Calculated properties

Formula  Symmetry  System  Functional  Remark  Result
Si2N2O  Cmc21  P on Si's site next to P on Si's site, charge -1, spin 1/2, about C1 symmetry, nucleus: P with 3 N at 1.53 to 1.69 Å and 1 O at 1.59 Å, part of the defect, 4.84 Å from the atom with the most spin  PBEsol on HSE06 geometries  this charge is never the stable one; the isotropic part lacks core polarization; in a test radical the isotropic part was over 25% off the all-electron value  ³¹P isotropic hyperfine interaction a_iso -0.17 MHz; dipolar ³¹P hyperfine coupling T (A∥ = A_iso + 2T) 0.24 MHz
a single Ga adatom on Mo(110)  -  -  PBEsol  the same calculation in r2SCAN+rVV10 missed its lab check on metal adatoms  adsorption energy relative to the free atom (negative = bound) -3.815 eV
aqueous conversion of [Cd(SO4)2(H2O)4]²⁻ (octahedral, singlet, ligand bound by 2 sulfuryl O) to [Cd(SO4)2(H2O)5]²⁻ (pentagonal bipyramidal, singlet, ligand bound by 2 sulfuryl O)  -  balanced by liquid water; ligand, in any protonation state: sulfate  ωB97M-V/SMD//B3LYP-D4 with 12 explicit outer waters and a learned potential's vibrations  not checked against measurements; unsure by about 10 kJ/mol  ΔG° at 25 °C 12.0 kJ mol⁻¹
amorphous indium gallium zinc oxide with an atomic ratio of In:Ga:Zn = 10:1:1  -  O atom (bonded to 2 In and 2 Zn; 2.26 Å from the defect) at an O vacancy (charge +2; the missing O was bonded to 3 In and 1 Zn; nearest metals In at 2.0 Å, Zn at 2.2 Å, In at 2.2 Å, In at 2.9 Å and Zn at 3.1 Å)  r2SCAN  such values missed their lab check; a learned potential made the glass; includes a lasting rearrangement of the glass  nuclear quadrupole coupling constant C_Q of ¹⁷O 1.45 MHz; asymmetry parameter of the nuclear quadrupole interaction 0.63